Simulation summary

Crystal & Symmetry & Case & Functional & Remark & Specific surface energy [J m-2] \\
\hline
PbSiC2(01-11) surface & P3m1 & - & DFT-PBEsol & may be polar & 0.42 \\
Mg-Cu-Ga compound Mg2Cu3Ga & R-3m & (11-23) face & DFT-r2SCAN & - & 1.37 \\
cesium rubidium platinum telluride Cs5RbPtTe2 & Pnma & (010) face & r2SCAN+rVV10 & - & 0.30 \\
Li2PdGeO4 & Pnnm & (001) surface & DFT-r2SCAN & - & 0.72 \\